Calculations on a two-dimensional crystal of Ti₂Hf₂Se₇Te (space group #6) (2 layers thick) with LDA (remark: doubtful) yield an E_vac − E_F of 5.50 eV.